We ran DFT (r2SCAN) on molybdenum incorporated on the silicon sublattice at the [1-10]-axis (112) symmetric tilt grain boundary of C11b-phase MoSi2 (1.22 solute atoms per nm²) (remark: not checked against measurements) and found that its segregation energy at the most favorable site relative to the corresponding bulk MoSi2 site, negative if segregating is -2.73 eV.